Calculated properties

[HSE06 hybrid DFT] Al7BN8 in Cm, point defect C_{N}, site at 0.42 0 0.67, multiplicity 2, Wyckoff letter a: transition level ε(+2/+3) measured from the VBM = 0.71 eV, transition level ε(+2/+3) measured down from the CBM = 4.34 eV, transition level ε(+1/+2) measured from the VBM = 1.17 eV, transition level ε(+1/+2) measured down from the CBM = 3.89 eV, transition level ε(0/+1) measured from the VBM = 1.36 eV, transition level ε(0/+1) measured down from the CBM = 3.70 eV
[DD-RSH-CAM] Zn3TeSe2 in Cc, point defect H_{i}: transition level ε(-1/+1) measured from the VBM = 1.62 eV, transition level ε(-1/+1) measured down from the CBM = 1.19 eV